Simulation summary

Q: What does r2SCAN+U give for Fe2BaO3 in No. 44?
A: The maximum atomic magnetic moment μ_max is 3.29 μ_B, the J_s is 0.00 T and the FM stabilisation energy against the most favourable competing order is -61.8 meV per magnetic atom.

Task: estimate the PBE result for Ag2Mg2EuBa in No. 31.
Answer: maximum atomic magnetic moment μ_max 6.86 μ_B, J_s 0.00 T, absolute value of the spin polarization at E_F 0.0 % and FM stabilisation energy against the most favourable competing order -2 meV per magnetic atom

Task: estimate the r2SCAN+rVV10 result for Fe2CsTeSe2 in No. 63.
Answer: maximum atomic magnetic moment μ_max 3.18 μ_B, J_s 0.00 T and FM stabilisation energy against the most favourable competing order -432 meV per magnetic atom

Task: estimate the PBE result for PdNi2Cl6 in No. 13.
Answer: maximum atomic magnetic moment μ_max 1.47 μ_B and J_s 0.00 T

Q: What does r2SCAN give for ReF4 in No. 13?
A: The maximum atomic magnetic moment μ_max is 1.28 μ_B, the J_s is 0.00 T and the FM stabilisation energy against the most favourable competing order is -6 meV per magnetic atom.

Task: estimate the r2SCAN result for Ni3Co2V4Si3 in No. 5.
Answer: maximum atomic magnetic moment μ_max 1.27 μ_B, J_s 0.00 T, absolute value of the spin polarization at E_F 0.0 % and FM stabilisation energy against the most favourable competing order -25 meV per magnetic atom

Task: estimate the r2SCAN result for FeCu4LiO8 in No. 12.
Answer: maximum atomic magnetic moment μ_max 1.99 μ_B, J_s 0.43 T, absolute value of the spin polarization at E_F 97 % and FM stabilisation energy against the most favourable competing order 4 meV per magnetic atom

Q: What does PBE give for IrFe3HfSc in No. 186?
A: The maximum atomic magnetic moment μ_max is 1.62 μ_B, the J_s is 0.00 T, the absolute value of the spin polarization at E_F is 0.0 % and the FM stabilisation energy against the most favourable competing order is -38 meV per magnetic atom.

Task: estimate the r2SCAN result for Mn2YCaO6 in No. 11.
Answer: maximum atomic magnetic moment μ_max 3.00 μ_B, J_s 0.76 T, absolute value of the spin polarization at E_F 100 % and FM stabilisation energy against the most favourable competing order 17 meV per magnetic atom

Q: What does r2SCAN give for FeLiAs in No. 186?
A: The maximum atomic magnetic moment μ_max is 2.97 μ_B, the J_s is 0.00 T, the absolute value of the spin polarization at E_F is 0.0 % and the FM stabilisation energy against the most favourable competing order is -123.6 meV per magnetic atom.

Task: estimate the r2SCAN result for Zr2V3Mn in R-3m.
Answer: maximum atomic magnetic moment μ_max 2.73 μ_B, J_s 0.20 T, absolute value of the spin polarization at E_F 53 % and FM stabilisation energy against the most favourable competing order -66 meV per magnetic atom

Task: estimate the r2SCAN result for NbTiGdN4 in No. 36.
Answer: maximum atomic magnetic moment μ_max 6.85 μ_B, J_s 0.00 T, absolute value of the spin polarization at E_F 0.0 % and FM stabilisation energy against the most favourable competing order 0.0 meV per magnetic atom

Q: What does r2SCAN give for GaIr4NiW2 in No. 123?
A: The maximum atomic magnetic moment μ_max is 0.57 μ_B, the J_s is 0.00 T, the absolute value of the spin polarization at E_F is 0.0 % and the FM stabilisation energy against the most favourable competing order is -12 meV per magnetic atom.

Q: What does HSE06 give for Na3Sm2Ru3O12 in P-1 (remark: 4f moments left out)?
A: The maximum atomic magnetic moment μ_max is 1.57 μ_B, the J_s is 0.15 T and the FM stabilisation energy against the most favourable competing order is -1 meV per magnetic atom.

Q: What does r2SCAN give for Fe2CuGe2N5 in No. 5?
A: The maximum atomic magnetic moment μ_max is 3.33 μ_B, the J_s is 0.00 T and the FM stabilisation energy against the most favourable competing order is -381 meV per magnetic atom.

Task: estimate the r2SCAN+U result for MnF3 in P3121.
Answer: maximum atomic magnetic moment μ_max 3.34 μ_B, J_s 0.81 T and FM stabilisation energy against the most favourable competing order 47 meV per magnetic atom
Experimentally, MnF3 (monoclinic, C2/c) has an ordered moment of 4 μB (for Mn, neutron diffraction).